Simulation summary

Task: estimate the r2SCAN meta-GGA result for Pt<sub>4</sub>YMg (F-43m) (lattice parameters set to MgYNi<sub>4</sub> values) (remark: without LO-TO splitting).
Answer: highest phonon wavenumber at q = 0 (without LO–TO splitting) 408 1/cm

Task: estimate the rVV10 result for BrF5 (Cmc21) (at 4.5 GPa).
Answer: cell volume per atom 13 A^3/atom